Computed values

Calculations on CH₃CHOH adsorbed on Ru(0001) precovered with 1.3 dmbd per nm² (1.59 nm² cell, dmbd: 2,3-dimethylbutadiene) with r2SCAN+rVV10//rev-vdW-DF2 (remark: the same calculation in rev-vdW-DF2 missed its lab check on clean surfaces; the clean surface's cell may differ in width) yield a change in adsorption energy from the clean surface (positive if weaker) of 0.14 eV.
With optB88-vdW//rev-vdW-DF2, we obtain for HCOOH on Cp-precovered Mo(321) (2.4 Cp/nm²) (lateral cell area: 1.67 nm²) (remark: the same calculation in rev-vdW-DF2 missed its lab check on clean surfaces; the layer has a lower arrangement that the search missed; the clean surface's cell may differ in width) a change in adsorption energy from the clean surface (positive if weaker) of 0.03 eV.